First-principles data

r2SCAN+rVV10 run on NaTh₂S₆ (Pmm2) finished: calculated density = 4.94 g/cm3, cohesion energy = 5.33 eV atom⁻¹, Fermi-level density of states = 0.059 per eV per atom
DFT-r2SCAN run on RhIrCuGe (F-43m) finished: calculated density = 13.58 g/cm3, ΔE vs. competing phases = 32 meV atom⁻¹, cohesion energy = 5.33 eV atom⁻¹, Fermi-level density of states = 0.31 per eV per atom
r2SCAN+rVV10 run on Tl3SI (R3c) finished: calculated density = 7.03 g/cm3, cohesion energy = 2.69 eV atom⁻¹
DFT-r2SCAN run on Nb₂CS (P6̄m2) finished: calculated density = 7.05 g/cm3, cohesion energy = 6.66 eV atom⁻¹, Fermi-level density of states = 0.232 per eV per atom
r2SCAN+rVV10 run on ordered Cs₀.₅Rb₀.₅F (Fm3̄m) finished: calculated density = 5.05 g/cm3, ΔE vs. competing phases = 54 meV atom⁻¹, cohesion energy = 3.71 eV atom⁻¹
DFT-r2SCAN run on Mg₃Au₂ (P4/mbm) finished: calculated density = 8.13 g/cm3, ΔE vs. competing phases = 30 meV atom⁻¹, cohesion energy = 2.92 eV atom⁻¹, Fermi-level density of states = 0.30 per eV per atom
DFT-r2SCAN run on LiTiIr2 (Fm-3m) finished: calculated density = 13.55 g/cm3, cohesion energy = 5.84 eV atom⁻¹, Fermi-level density of states = 0.53 per eV per atom
DFT-r2SCAN run on SrMg4Ga (Cmcm) finished: calculated density = 2.81 g/cm3, ΔE vs. competing phases = 9 meV atom⁻¹, cohesion energy = 2.10 eV atom⁻¹, Fermi-level density of states = 0.33 per eV per atom